F6NbZn [#149] was studied in SevenNet-0 (machine-learned potential), where its second-order elastic constant C44 equals 20.73 GPa, its Poisson's ratio (Hill) equals 0.306, its longitudinal wave velocity of the polycrystalline aggregate equals 3.563 km s⁻¹, its polycrystalline transverse sound velocity equals 1.882 km s⁻¹ and its θD from the mean sound velocity equals 261.2 K.
Within r²SCAN, Pb incorporated on the In sublattice (Pb_In) in GaInSb2 [#26] (site fraction 1/8) (remark: doubtful) is found to have a substitutional energy of 0.99 eV.